DFT results

amorphous In-Ga-Zn oxide (In:Ga:Zn = 1:3:2), O atom (bonded to 2 Ga and 1 Zn at 1.85 to 1.92 Å), defect-free, quenched sample 8 by HSE06 on r²SCAN geometries (remark: such values missed their lab check; a learned potential made the glass) => C_Q (e²qQ/h) of ¹⁷O 5.98 MHz
an O vacancy holding one H in amorphous In-Hf-Zn oxide (In:Hf:Zn = 3:1:2) by r2SCAN (remark: a learned potential made the glass; not checked against measurements; the RPA puts such levels lower in energy; some of its traps are shallow in r2SCAN, and may ionise in a larger cell; at some sites another trap is over 1 eV lower) => standard deviation of the (+1/-1) charge transition level over sites 0.33 eV, site-to-site variation (standard deviation) of the +1/-1 level, after any energetically favourable hop at each charge 0.28 eV